DFT results

Compound  Symmetry  Functional  Result
monoclinic Y₈Zn₂In  #12  DFT (r2SCAN)  interband part of Im ε(ω) at a photon energy of 0.5 eV 55; interband part of Im ε(ω) at a photon energy of 0.75 eV 36; interband part of Im ε(ω) at a photon energy of 1 eV 34; interband part of Im ε(ω) at a photon energy of 1.25 eV 28; interband part of Im ε(ω) at a photon energy of 1.5 eV 24; interband part of Im ε(ω) at a photon energy of 2 eV 20
orthorhombic La₃OsO₇  #63  DFT (r2SCAN)  electron effective mass 1.30 m_0
trigonal CdMnPuO₆  #163  r2SCAN+U  μ0M 0.51 T
tetragonal Ba₂MgS₂Br₂  #139  r2SCAN+rVV10  ΔE_hull 22 meV atom⁻¹; cohesive energy 4.46 eV/atom; density 4.29 g/cm^3